We ran rev-vdW-DF2 on *N2O → *N2 + *O on CO*-precovered Ru(0001), 7.9 CO* nm⁻² (simulation cell of 1.02 nm² in the surface plane) and found that its transition-state N–O bond length for the bond being broken is 1.66 Å, its absolute value of the transition-state imaginary frequency, frozen slab is 463 cm-1, its net Bader charge of the adsorbate at the transition state is -1.09 e and its zero-point energy correction to the forward activation energy is -0.03 eV.